Crystal  Space group  System  experimental value  Method  Remark  Incompressibility [GPa]
rutile TiO2  P4_2/mnm, no. 136  -  bulk modulus 215 GPa (rutile)  GGA-PBE  -  209
cubic KCaF3  Pm-3m, no. 221  -  -  DFT-LDA  -  63
trigonal Ir2PtNi  P3m1, no. 156  -  -  PET-OMat-S (machine-learned potential)  -  268
tetragonal Ga2TeS  P4/mmm, no. 123  -  -  PET-OMAD-S (machine-learned potential)  -  63
hexagonal H4PF  P6_3mc, no. 186  -  -  GGA-PBEsol  -  3
trigonal MgCdS2  P3m1, no. 156  -  -  DFT-LDA  -  64
bcc Fe  Im-3m  -  bulk modulus 160 GPa (bcc)  MEAM (force field)  -  173
hexagonal Hf2Zr3In  P-6m2, no. 187  -  -  PET-OMat-S (machine-learned potential)  -  93
tetragonal VNb2CN2  I4mm, no. 107  -  -  MACE-MPA-0 (machine-learned potential)  -  271
tetragonal VAlN  P4/nmm, no. 129  -  -  PET-MAD-S 1.6 (machine-learned potential)  -  170
orthorhombic Sn2Si3  Imm2, no. 44  -  -  GGA-PBE  -  60
trigonal Fe2Co5Pd3  P3m1, no. 156  -  -  EAM (force field)  -  170
AgCu2Ga  P4/mmm  -  -  MACE-MPA-0 (machine-learned potential)  doubtful: it relaxed to a cell whose proportions differ from the given one's by over 8%  103
trigonal Cd2STe  P3m1, no. 156  -  -  PET-OMat-S+D3(BJ) (machine-learned potential)  -  47
monoclinic Zr2Mo5CrN8  P2/m, no. 10  -  -  PET-OMat-S (machine-learned potential)  -  284
Zr3TaC4  Pm-3m  -  -  GGA-PBEsol  -  263
rhombohedral In3BP2As2  R3m, no. 160  -  -  GGA-PBE  -  61
GaAlPSb  Pmm2  on the lattice of GaAlAsSb  -  MACE-MPA-0 (machine-learned potential)  -  46
cubic HfZn  Pm-3m, no. 221  -  -  optB88-vdW  -  115
trigonal Ta2WSi3C6  P3m1, no. 156  -  -  PET-OMAD-S (machine-learned potential)  -  214
AuCu3Sn4  C2/m  -  -  PET-OMAD-S (machine-learned potential)  -  86
hexagonal HfMoN2  P-6, no. 174  -  -  PET-OMat-S (machine-learned potential)  -  274
cubic ScPdSb  F-43m, no. 216  lattice parameters set to ScNiSb values  -  GGA-PBE  -  175
CdZnAl4O8  F-43m  -  -  GGA-PBEsol  -  194
orthorhombic ScPb2TaO6  Amm2, no. 38  -  -  MACE-MPA-0 (machine-learned potential)  -  104
trigonal ScGaN2  P3m1, no. 156  lattice parameters set to ScAlN2 values  -  GGA-PBE  -  176
Ir  -  -  bulk modulus 355 GPa (fcc, 300 K)  PET-OMAD-S (machine-learned potential)  -  386
B2 NiTi  -  -  bulk modulus 140 GPa (B2)  GGA-PBEsol  -  174
orthorhombic MnFeNi2  Imm2, no. 44  -  -  MEAM (force field)  -  167
cubic ZrSi  Fm-3m, no. 225  -  -  PET-OMat-S (machine-learned potential)  -  109
rhombohedral InGa2AlS6  R3, no. 146  -  -  SevenNet-l3i5 (machine-learned potential)  -  74
tetragonal Zn2STe  P-4m2, no. 115  -  -  GGA-PBEsol  -  62